First-principles data

According to r²SCAN, Au2 Ba1 O3 Se1 Sn1 (P1, triclinic) (remark: doubtful) has a hole mass (harmonic mean over directions) of 1.491 m_e.
At the HSE level, F6 Ti1 Y1 (Fm-3m, cubic) (+1% biaxial strain in the (110) plane) shows a largest spin moment on one atom of 0.906 μB.
According to HSE, S1 Sc2 Te2 (R-3m, rhombohedral) has a computed smallest direct gap of 1.530 eV.
According to rMS-RPBEl, In5 P4 Sb1 (R3m, rhombohedral) (remark: doubtful: it includes the strain energy of another functional's geometry) has an energy of formation of -0.15 eV per atom.
According to mBEEF, Mo1 Pt1 S6 V1 (Cm, monoclinic) has a density of states within about 0.2 eV of the Fermi level of 0.350 states/eV per atom.
According to GGA-PBEsol, Co1 Ge3 Hf2 Pd3 (Amm2, orthorhombic) (on the lattice of Ti2CoPd3Ge3) has a net moment of 0.12 μB per atom.
According to SCAN0, Sc5AgSe8 (I-4) has a volume of 23.4 Å³ per atom.
At the PET-OMat-S (machine-learned potential) level, baddeleyite-type TaNO (+1.5% shear strain between [001] and [010]) shows an energy relative to the unstrained cell of 0.830 meV/atom and a shear stress of 1.624 GPa.
According to HISS, La1 Mn1 O6 Sb1 (P312, trigonal) (at 6 GPa) has a mean electron mass of 1.88 electron masses.
According to GGA-PBEsol, Fe1 Ga5 Zr1 (P4/mmm, tetragonal) has an energy of formation of -0.44 eV per atom.
At the r²SCAN level, Fe2Si (P-62m) (at 6 GPa) shows a computed band gap of 0.00 eV.
At the r²SCAN level, Ag2 Al2 S3 Se1 (C2, monoclinic) shows an energy of formation of -0.87 eV per atom.
According to HSE, Bi1 Ca2 Cd1 P1 (Cmc21, orthorhombic) has a volume of 27.2 Å³ per atom.
According to r²SCAN, C1 Ga2 S1 (I-42d, tetragonal) (on the lattice of Al2CS) has a mean electron mass of 0.34 electron masses.
According to HSE, Fe2 Hf3 Se4 Ti3 Zr6 (P31m, trigonal) has a computed band gap of 0.00 eV.
According to r²SCAN, Ge4 S2 Se1 Sn4 Te5 (P2/m, monoclinic) has a volume of 26.8 Å³ per atom.